crystal, space group, system, theory, remark, net spin on all the Li atoms [electrons], net spin on all the Mg atoms [electrons], net spin on all the O atoms [electrons]
MgO, Fm-3m, "Li_Mg–Li_Mg center, charge state -1, total spin 1/2, approximate point group C2v", r2SCAN on HSE06 geometries, "HSE06, which gave the structure, may spread the hole too far", 0.00, -0.02, 1.02